DFT results

crystal  symmetry  case  functional  remark  relative energy vs. the P1 ordering with 75% heteroatomic pairs [meV/atom]
ordered Cs2SeTe0.5S1.5  Cc  P1 ordering, 62% unlike pairs  DFT-r2SCAN  doubtful: a label or description may not fit the structure that was computed  -3.986
As5P3  P1  P1 ordering, 58% unlike pairs  r2SCAN+D3(BJ)  -  -9.401